Calculated properties

compound  symmetry  theory  result
Mg2WIr5B2  P4/mbm  r2SCAN meta-GGA  field gradient Vzz (Mg) 0.34 ×10²¹ V/m²; field gradient's asymmetry (Mg) 0.28; quadrupole coupling size (Mg) 1.63 MHz; highest NQR line (Mg) 0.481 MHz; field gradient Vzz (W) -18.9 ×10²¹ V/m²; field gradient's asymmetry (W) 0.00
trigonal ScPt3Zn2  P-3m1  r2SCAN meta-GGA  width of hyperbolic range 0.00 eV; mean interband ε2 from 800 to 2500 nm 29
PbSb2O6-type CaSb2O6  P-31m  r2SCAN meta-GGA  electrons per atom (filled shells, Sb 5s) 0.7; band centre from the valence band top (filled shells, Sb 5s) -7.39 eV; electrons per atom (filled shells, Sb 5p) 1.1; band centre from the valence band top (filled shells, Sb 5p) -4.00 eV; electrons per atom (filled shells, O 2p) 5.1; band centre from the valence band top (filled shells, O 2p) -1.88 eV
monoclinic FrSn5Cl11  C2/m  r2SCAN+rVV10  electrons per atom (filled shells, Sn 5s) 1.9; band centre from the valence band top (filled shells, Sn 5s) -4.69 eV; electrons per atom (filled shells, Sn 5p) 1.4; electrons per atom (filled shells, Cl 3p) 5.5; band centre from the valence band top (filled shells, Cl 3p) -2.65 eV